Q: What does r²SCAN give for Mg9In2Sn in P4/mmm?
A: The NN Mg–In separation is 3.14 angstrom, the minimum Mg–Mg interatomic distance is 3.14 angstrom and the NN Mg–Sn separation is 3.16 angstrom.

Task: estimate the r²SCAN result for Sr3Au2Ge4 in C2/m.
Answer: minimum Ge–Ge interatomic distance 2.46 angstrom, NN Au–Ge separation 2.51 angstrom, NN Sr–Au separation 3.39 angstrom and NN Sr–Ge separation 3.39 angstrom

Q: What does r2SCAN+rVV10 give for NpSn2S4 in Cmmm?
A: The NN Np–S separation is 2.70 angstrom and the NN Sn–S separation is 2.88 angstrom.

Task: estimate the r²SCAN result for Ca2Ir12Si7 in P-6.
Answer: NN Ir–Si separation 2.28 angstrom and NN Ca–Si separation 3.00 angstrom

Q: What does r²SCAN give for LaFeGe in P4/nmm?
A: The NN Fe–Ge separation is 2.52 angstrom and the NN La–Fe separation is 3.10 angstrom.

Q: What does r²SCAN give for Cs2KCu2F7 in I4/mmm?
A: The NN Cu–F separation is 1.91 angstrom, the NN K–F separation is 2.82 angstrom and the NN Cs–F separation is 2.99 angstrom.

Task: estimate the r²SCAN result for La3Pt4Zn7 in C2/m.
Answer: NN Pt–Zn separation 2.57 angstrom and NN La–Pt separation 3.00 angstrom

Q: What does r2SCAN+rVV10 give for Y3ScSb4 in Cmmm?
A: The NN Sc–Sb separation is 2.99 angstrom and the NN Y–Sb separation is 3.05 angstrom.

Q: What does r2SCAN+rVV10 give for Cs3Mg2Br7 in I4/mmm?
A: The NN Mg–Br separation is 2.64 angstrom and the NN Cs–Br separation is 3.59 angstrom.

Q: What does r²SCAN give for Mg2ScS3 in P-3m1?
A: The NN Mg–S separation is 2.59 angstrom and the NN Sc–S separation is 2.63 angstrom.

Task: estimate the r²SCAN result for RuRhZnGe in F-43m.
Answer: NN Rh–Zn separation 2.59 angstrom, NN Ru–Ge separation 2.59 angstrom and NN Ru–Zn separation 2.59 angstrom

Task: estimate the r2SCAN+rVV10 result for HgGa2Po4 in I-4.
Answer: NN Ga–Po separation 2.73 angstrom and NN Hg–Po separation 2.91 angstrom

Q: What does r²SCAN give for AgCo2Te4 in Fd-3m?
A: The NN Co–Te separation is 2.57 angstrom and the NN Ag–Te separation is 2.70 angstrom.

Q: What does r²SCAN give for Pd2InSn in Imma?
A: The NN Pd–Sn separation is 2.69 angstrom and the NN Pd–In separation is 2.73 angstrom.

Q: What does r2SCAN+rVV10 give for Rb3Sm3US8 in R-3m?
A: The NN U–S separation is 2.73 angstrom, the NN Sm–S separation is 2.81 angstrom and the NN Rb–S separation is 3.33 angstrom.

Task: estimate the r²SCAN result for YMgZn3 in Cmcm.
Answer: minimum Zn–Zn interatomic distance 2.53 angstrom, NN Mg–Zn separation 2.81 angstrom and NN Y–Zn separation 3.06 angstrom

Task: estimate the r²SCAN result for LaSc5Ru4 in P4/mmm.
Answer: NN Sc–Ru separation 2.69 angstrom and minimum La–La interatomic distance 3.23 angstrom

Q: What does r2SCAN+U give for LaCrO4 (lanthanum chromate(V)) in I41/amd?
A: The NN Cr–O separation is 1.70 angstrom and the NN La–O separation is 2.48 angstrom.

Task: estimate the r²SCAN result for SrPd4As2 in P42/mnm.
Answer: NN Pd–As separation 2.53 angstrom and NN Sr–As separation 3.15 angstrom

Q: What does r²SCAN give for RbMnScS3 in Cmcm?
A: The NN Mn–S separation is 2.33 angstrom, the NN Sc–S separation is 2.62 angstrom and the NN Rb–S separation is 3.35 angstrom.

Task: estimate the r²SCAN result for HfRh6Ga in P4/mmm.
Answer: minimum Rh–Rh interatomic distance 2.66 angstrom, NN Rh–Ga separation 2.69 angstrom and NN Hf–Rh separation 2.74 angstrom

Q: What does r2SCAN+rVV10 give for RbNa2TlI4 in P2/m?
A: The NN Na–I separation is 3.21 angstrom, the NN Tl–I separation is 3.51 angstrom and the NN Rb–I separation is 3.56 angstrom.

Q: What does r²SCAN give for La3InSi in Fmm2?
A: The NN In–Si separation is 2.96 angstrom, the minimum In–In interatomic distance is 3.01 angstrom, the NN La–Si separation is 3.07 angstrom and the NN La–In separation is 3.21 angstrom.

Task: estimate the r2SCAN+rVV10 result for RbAl(NH2)4 in P4/n.
Answer: NN N–H separation 1.02 angstrom, NN Al–N separation 1.86 angstrom and NN Rb–N separation 3.24 angstrom

Q: What does r2SCAN+U give for Ga2CrVO6 in R3?
A: The NN Ga–O separation is 1.91 angstrom, the NN Cr–O separation is 1.99 angstrom and the NN V–O separation is 1.99 angstrom.

Task: estimate the r²SCAN result for PdAl2 in Fm-3m.
Answer: NN Pd–Al separation 2.56 angstrom

Q: What does r2SCAN+rVV10 give for Pa2IBr8 in C2/m?
A: The NN Pa–Br separation is 2.65 angstrom and the NN Pa–I separation is 3.10 angstrom.

Q: What does r²SCAN give for ZrIn2Sb in P4mm?
A: The NN In–Sb separation is 3.00 angstrom, the NN Zr–Sb separation is 3.05 angstrom and the NN Zr–In separation is 3.11 angstrom.

Task: estimate the r²SCAN result for Au8In2Ga in Immm.
Answer: NN Au–Ga separation 2.54 angstrom, NN Au–In separation 2.82 angstrom and minimum Au–Au interatomic distance 2.86 angstrom

Task: estimate the r2SCAN+U+rVV10 result for Fe2PdI8 in C2/m.
Answer: NN Fe–I separation 2.49 angstrom and NN Pd–I separation 2.65 angstrom

Task: estimate the r²SCAN result for Zr6PdSb2 in P-62m.
Answer: NN Zr–Pd separation 2.70 angstrom and NN Zr–Sb separation 3.00 angstrom

Task: estimate the r²SCAN result for MnCuAl in P4/nmm.
Answer: minimum Cu–Cu interatomic distance 2.49 angstrom, NN Cu–Al separation 2.54 angstrom and minimum Mn–Mn interatomic distance 2.59 angstrom